First-principles data

According to harmonic transition-state theory on optB88-vdW//rev-vdW-DF2, the Langmuir–Hinshelwood step cyclo[C(CH₂CH₃)(O)CHCHCHCH](a) + O(a) → cyclo[C(CH₂CH₃)(O)CCHCHCH](a) + OH(a) over Ru(101̄5) (remark: the same calculation in rev-vdW-DF2 missed its lab check on barriers) has a base-10 logarithm of the per-site forward rate constant in s⁻¹ at 200 °C and unit coverages of -2.9, a base-10 logarithm of the per-site forward rate constant in s⁻¹ at 300 °C and unit coverages of -0.1, a base-10 logarithm of the per-site forward rate constant in s⁻¹ at 400 °C and unit coverages of 1.9 and a 300 °C reverse rate constant per site at unit coverages, log10(k/s⁻¹) of 2.3. At the harmonic transition-state theory on rev-vdW-DF2 level, the reaction AlCl* → Al* + Cl* on Co(0001) (remark: this method missed its lab check on barriers) shows a log10 k_fwd (s⁻¹) at 200 °C of 5.0, a log10 k_fwd (s⁻¹) at 300 °C of 6.3, a log10 k_fwd (s⁻¹) at 400 °C of 7.2, a 300 °C reverse rate constant per site at unit coverages, log10(k/s⁻¹) of 10.7 and a log10 of the probability of reaction per surface impingement from the gas at 300 °C of 0.0. According to harmonic transition-state theory on rev-vdW-DF2, RhH(CO)₂* dissociation into RhH(CO)* and CO* on Rh(111) (remark: this method missed its lab check on barriers) has a log10 k_fwd (s⁻¹) at 200 °C of 10.3, a log10 k_fwd (s⁻¹) at 300 °C of 10.8, a log10 k_fwd (s⁻¹) at 400 °C of 11.2 and a 300 °C reverse rate constant per site at unit coverages, log10(k/s⁻¹) of 10.8. According to harmonic transition-state theory on optB88-vdW//rev-vdW-DF2, *CH₃CH(CH₃)NH₂ → *CH₃CH(CH₃)NH + *H on the Ni/Si-terminated NiSi(111) facet (remark: the same calculation in rev-vdW-DF2 missed its lab check on barriers) has a log10 k_fwd (s⁻¹) at 200 °C of 6.7, a log10 k_fwd (s⁻¹) at 300 °C of 7.8, a log10 k_fwd (s⁻¹) at 400 °C of 8.6, a 300 °C reverse rate constant per site at unit coverages, log10(k/s⁻¹) of 3.0 and a log10 of the probability of reaction per surface impingement from the gas at 300 °C of 0.0. At the harmonic transition-state theory on RPBE//rev-vdW-DF2 level, surface decomposition of CHCHCHCHC* to CCHCHCHC* + H* on the Al termination of θ-CuAl₂(001) shows a log10 k_fwd (s⁻¹) at 200 °C of 5.5, a log10 k_fwd (s⁻¹) at 300 °C of 6.9, a log10 k_fwd (s⁻¹) at 400 °C of 7.9 and a 300 °C reverse rate constant per site at unit coverages, log10(k/s⁻¹) of 5.5. According to harmonic transition-state theory on RPBE//rev-vdW-DF2, the O-transfer step from adsorbed MoO(C₆H₆) to the Mo(321) surface, MoO(C₆H₆)* → Mo(C₆H₆)* + O* (remark: only an estimate, as no saddle converged) has a log10 k_fwd (s⁻¹) at 200 °C of 5.6, a log10 k_fwd (s⁻¹) at 300 °C of 6.9, a log10 k_fwd (s⁻¹) at 400 °C of 7.8 and a 300 °C reverse rate constant per site at unit coverages, log10(k/s⁻¹) of 9.0. According to harmonic transition-state theory on r2SCAN+rVV10//rev-vdW-DF2, Ti(HI)NI* → TiNI* + HI* on N/Ti-terminated TiN(100) (remark: the same calculation in rev-vdW-DF2 missed its lab check on barriers) has a log10 k_fwd (s⁻¹) at 200 °C of 8.8, a log10 k_fwd (s⁻¹) at 300 °C of 9.5, a log10 k_fwd (s⁻¹) at 400 °C of 9.9 and a 300 °C reverse rate constant per site at unit coverages, log10(k/s⁻¹) of 11.9. At the harmonic transition-state theory on RPBE//rev-vdW-DF2 level, the elementary step Mo(NH₂)F₃* → Mo(HF)(NH)F₂* on β-Mo₂N(001) with Mo/N termination (remark: only an estimate, as no saddle converged) shows a log10 k_fwd (s⁻¹) at 200 °C of -6.4, a log10 k_fwd (s⁻¹) at 300 °C of -2.8, a log10 k_fwd (s⁻¹) at 400 °C of -0.2 and a log10 kr (s⁻¹) for the reverse reaction at 300 °C of 13.1. According to harmonic transition-state theory on r2SCAN+rVV10//rev-vdW-DF2, the surface step NH₃* + O* ⟶ NH₂* + OH* on C54-type TiSi₂(111) terminated by Si (remark: the same calculation in rev-vdW-DF2 missed its lab check on barriers) has a base-10 logarithm of the per-site forward rate constant in s⁻¹ at 200 °C and unit coverages of 6.4, a base-10 logarithm of the per-site forward rate constant in s⁻¹ at 300 °C and unit coverages of 7.4, a base-10 logarithm of the per-site forward rate constant in s⁻¹ at 400 °C and unit coverages of 8.1 and a 300 °C reverse rate constant per site at unit coverages, log10(k/s⁻¹) of 8.6. At the harmonic transition-state theory on optB88-vdW//rev-vdW-DF2 level, Co/Si-terminated CoSi(100): SiI₃OC(CH₃)(CHC(CH₃)(O))* -> acac* + SiI₃* (acac: acetylacetonate) (remark: the same calculation in rev-vdW-DF2 missed its lab check on barriers; a lower, chelated state may have been missed; only an estimate, as no saddle converged; further bonds break past the saddle) shows a log10 k_fwd (s⁻¹) at 200 °C of 7.6, a log10 k_fwd (s⁻¹) at 300 °C of 8.8 and a log10 k_fwd (s⁻¹) at 400 °C of 9.6. At the harmonic transition-state theory on r2SCAN+rVV10//rev-vdW-DF2 level, the reaction Ir(EtCp)(cod)* → Ir(EtCp)* + cod* on Ir(211) (cod: 1,5-cyclooctadiene) (remark: the same calculation in rev-vdW-DF2 missed its lab check on barriers; the barrier may be far too high, as the path may not begin at the reactant's lowest pose; the saddle is mainly another motion than the bond's breaking) shows a log10 k_fwd (s⁻¹) at 200 °C of -29.1, a log10 k_fwd (s⁻¹) at 300 °C of -21.3, a log10 k_fwd (s⁻¹) at 400 °C of -15.8, a 300 °C reverse rate constant per site at unit coverages, log10(k/s⁻¹) of -36.9 and a log10 of the probability of reaction per surface impingement from the gas at 300 °C of 0.0. At the harmonic transition-state theory on optB88-vdW//rev-vdW-DF2 level, the reaction SiH3CH3* → CH3* + SiH3* on Si-terminated IrSi(011) (axes b < a < c) precovered with 3.2 (Cp) per nm² (1.57 nm² cell) (remark: the same calculation in rev-vdW-DF2 missed its lab check on clean surfaces' barriers; only an estimate, as no saddle converged) shows a log10 k_fwd (s⁻¹) at 200 °C of -11.9, a log10 k_fwd (s⁻¹) at 300 °C of -7.9, a log10 k_fwd (s⁻¹) at 400 °C of -5.1, a 300 °C reverse rate constant per site at unit coverages, log10(k/s⁻¹) of -16.8 and a log10 of the reactive sticking coefficient at 300 °C, neglecting site blocking by the layer of -19.6. According to harmonic transition-state theory on optB88-vdW//rev-vdW-DF2, the dissociation of adsorbed Mo(CH₃NCH₂) into adsorbed Mo and adsorbed CH₃NCH₂ on the Si-terminated Mo₃Si(110) surface (remark: the same calculation in rev-vdW-DF2 missed its lab check on barriers) has a log10 k_fwd (s⁻¹) at 200 °C of 1.8, a log10 k_fwd (s⁻¹) at 300 °C of 3.7, a log10 k_fwd (s⁻¹) at 400 °C of 5.1 and a 300 °C reverse rate constant per site at unit coverages, log10(k/s⁻¹) of 7.9. At the harmonic transition-state theory on rev-vdW-DF2 level, Cl atom transfer from adsorbed SiCl₂I to the Si-terminated (112) surface of tetragonal WSi₂, leaving SiClI* (remark: this method missed its lab check on barriers; the saddle has no imaginary mode on a rigid slab) shows a log10 k_fwd (s⁻¹) at 200 °C of 11.7, a log10 k_fwd (s⁻¹) at 300 °C of 11.8, a log10 k_fwd (s⁻¹) at 400 °C of 11.8 and a 300 °C reverse rate constant per site at unit coverages, log10(k/s⁻¹) of 7.7. At the harmonic transition-state theory on optB88-vdW//rev-vdW-DF2 level, the reaction CH2C* → CH2* + C* on Sc/Si-terminated ScSi(010) (axes c < a < b) (remark: the same calculation in rev-vdW-DF2 missed its lab check on barriers; the program warned about an electronic state) shows a log10 k_fwd (s⁻¹) at 200 °C of -4.3, a log10 k_fwd (s⁻¹) at 300 °C of -1.2, a log10 k_fwd (s⁻¹) at 400 °C of 1.0 and a 300 °C reverse rate constant per site at unit coverages, log10(k/s⁻¹) of 6.6. At the harmonic transition-state theory on r2SCAN+rVV10//rev-vdW-DF2 level, the decomposition step of surface-bound cyclic C(CCH₂)CCHCHCH to cyclic C(CCH)CCHCHCH plus adsorbed H on Al/Ni-terminated NiAl(110) (remark: the same calculation in rev-vdW-DF2 missed its lab check on barriers) shows a log10 k_fwd (s⁻¹) at 200 °C of 3.8, a log10 k_fwd (s⁻¹) at 300 °C of 5.5, a log10 k_fwd (s⁻¹) at 400 °C of 6.7 and a 300 °C reverse rate constant per site at unit coverages, log10(k/s⁻¹) of 5.3. At the harmonic transition-state theory on optB88-vdW//rev-vdW-DF2 level, surface decomposition of CH₂CH* to CH₂C* + H* on the Al termination of Al₃Ta(110) (remark: the same calculation in rev-vdW-DF2 missed its lab check on barriers) shows a log10 k_fwd (s⁻¹) at 200 °C of 5.5, a log10 k_fwd (s⁻¹) at 300 °C of 6.8, a log10 k_fwd (s⁻¹) at 400 °C of 7.6 and a 300 °C reverse rate constant per site at unit coverages, log10(k/s⁻¹) of 9.3. At the harmonic transition-state theory on r2SCAN+rVV10//rev-vdW-DF2 level, hydrogen transfer from adsorbed COOH to the N-terminated ε-TaN(101̄1) surface to form adsorbed CO₂ (remark: the same calculation in rev-vdW-DF2 missed its lab check on barriers) shows a log10 k_fwd (s⁻¹) at 200 °C of 10.5, a log10 k_fwd (s⁻¹) at 300 °C of 10.9, a log10 k_fwd (s⁻¹) at 400 °C of 11.2 and a 300 °C reverse rate constant per site at unit coverages, log10(k/s⁻¹) of -0.5. According to harmonic transition-state theory on optB88-vdW//rev-vdW-DF2, bond cleavage in CH₃CH* to yield CH₃* and CH* on the Si-terminated TiSi(210) slab (bulk cell with b < c < a) (remark: the same calculation in rev-vdW-DF2 missed its lab check on barriers) has a log10 k_fwd (s⁻¹) at 200 °C of -2.8, a log10 k_fwd (s⁻¹) at 300 °C of 0.2, a log10 k_fwd (s⁻¹) at 400 °C of 2.3 and a 300 °C reverse rate constant per site at unit coverages, log10(k/s⁻¹) of 4.0. According to harmonic transition-state theory on RPBE//rev-vdW-DF2, the surface reaction CH₂CHCH₂(ads) + O(ads) → CH₂CHCH(ads) + OH(ads) on Ni(111) has a base-10 logarithm of the per-site forward rate constant in s⁻¹ at 200 °C and unit coverages of 0.7, a base-10 logarithm of the per-site forward rate constant in s⁻¹ at 300 °C and unit coverages of 2.9, a base-10 logarithm of the per-site forward rate constant in s⁻¹ at 400 °C and unit coverages of 4.4 and a 300 °C reverse rate constant per site at unit coverages, log10(k/s⁻¹) of 4.9. At the harmonic transition-state theory on optB88-vdW//rev-vdW-DF2 level, the reaction acac* → CH3CCHC(CH3)O* + O* on Al/Co-terminated CoAl(110) (acac: acetylacetonate) (remark: the same calculation in rev-vdW-DF2 missed its lab check on barriers) shows a log10 k_fwd (s⁻¹) at 200 °C of 8.8, a log10 k_fwd (s⁻¹) at 300 °C of 9.6, a log10 k_fwd (s⁻¹) at 400 °C of 10.1 and a 300 °C reverse rate constant per site at unit coverages, log10(k/s⁻¹) of 5.8. According to harmonic transition-state theory on r2SCAN+rVV10//rev-vdW-DF2, the reaction Rh(C2H4)(Cp)* → Rh(Cp)* + C2H4* on Al/Rh-terminated RhAl(110) (remark: the same calculation in rev-vdW-DF2 missed its lab check on barriers; no saddle, as the path falls straight to the products) has a log10 k_fwd (s⁻¹) at 200 °C of 6.7, a log10 k_fwd (s⁻¹) at 300 °C of 7.9, a log10 k_fwd (s⁻¹) at 400 °C of 8.7 and a 300 °C reverse rate constant per site at unit coverages, log10(k/s⁻¹) of 2.6. According to harmonic transition-state theory on optB88-vdW//rev-vdW-DF2, SiI₃OC(CH₃)(CHC(CH₃)(O))* → acac* + SiI₃* on the Si-terminated (011) surface of MnP-type RhSi (b < a < c) (acac: acetylacetonate) (remark: the same calculation in rev-vdW-DF2 missed its lab check on barriers; a lower, chelated state may have been missed; only an estimate, as no saddle converged; a reactant or product has no intact minimum; further bonds break past the saddle) has a log10 k_fwd (s⁻¹) at 200 °C of 6.6, a log10 k_fwd (s⁻¹) at 300 °C of 7.6 and a log10 k_fwd (s⁻¹) at 400 °C of 8.3. According to harmonic transition-state theory on RPBE//rev-vdW-DF2, the reaction SiBrN(CH3)2* → SiN(CH3)2* + Br* on Si-terminated hexagonal MoSi2(10-11) has a log10 k_fwd (s⁻¹) at 200 °C of 9.3, a log10 k_fwd (s⁻¹) at 300 °C of 10.0 and a log10 k_fwd (s⁻¹) at 400 °C of 10.4. According to harmonic transition-state theory on RPBE//rev-vdW-DF2, surface decomposition of Al(CH₃)₂I* to Al(CH₃)₂* + I* on the Al termination of Al₃Ti(110) (remark: an adsorbate has partly split; no saddle, as the path falls straight to the products; further bonds break past the saddle) has a log10 k_fwd (s⁻¹) at 200 °C of 12.3, a log10 k_fwd (s⁻¹) at 300 °C of 12.3 and a log10 k_fwd (s⁻¹) at 400 °C of 12.2. According to harmonic transition-state theory on r2SCAN+rVV10//rev-vdW-DF2, the reaction Ti(Cp)* + H* → Ti* + CpH* on Al-terminated γ-TiAl(110) (remark: the same calculation in rev-vdW-DF2 missed its lab check on barriers; the energy of spin polarization is rev-vdW-DF2's; only an estimate, as no saddle converged; the slab's lower magnetic state isn't used) has a base-10 logarithm of the per-site forward rate constant in s⁻¹ at 200 °C and unit coverages of -21.4, a base-10 logarithm of the per-site forward rate constant in s⁻¹ at 300 °C and unit coverages of -15.3, a base-10 logarithm of the per-site forward rate constant in s⁻¹ at 400 °C and unit coverages of -11.0 and a 300 °C reverse rate constant per site at unit coverages, log10(k/s⁻¹) of 11.4. At the harmonic transition-state theory on RPBE//rev-vdW-DF2 level, the reaction SiF2I2* → SiF2I* + I* on Ni-terminated δ-Ni2Si(100) (axes b < a < c) shows a log10 k_fwd (s⁻¹) at 200 °C of 8.9, a log10 k_fwd (s⁻¹) at 300 °C of 9.5, a log10 k_fwd (s⁻¹) at 400 °C of 10.0 and a log10 of the probability of reaction per surface impingement from the gas at 300 °C of -4.4. At the harmonic transition-state theory on rev-vdW-DF2 level, the reaction CNH2* → NH2* + C* on W(110) (remark: this method missed its lab check on barriers) shows a log10 k_fwd (s⁻¹) at 200 °C of 4.1, a log10 k_fwd (s⁻¹) at 300 °C of 5.7, a log10 k_fwd (s⁻¹) at 400 °C of 6.9 and a 300 °C reverse rate constant per site at unit coverages, log10(k/s⁻¹) of -2.1. According to harmonic transition-state theory on rev-vdW-DF2, the reaction SiC* → C* + Si* on Ru/Si-terminated CsCl-type RuSi(110) (remark: this method missed its lab check on barriers) has a log10 k_fwd (s⁻¹) at 200 °C of 6.5, a log10 k_fwd (s⁻¹) at 300 °C of 7.6, a log10 k_fwd (s⁻¹) at 400 °C of 8.3 and a 300 °C reverse rate constant per site at unit coverages, log10(k/s⁻¹) of 9.7.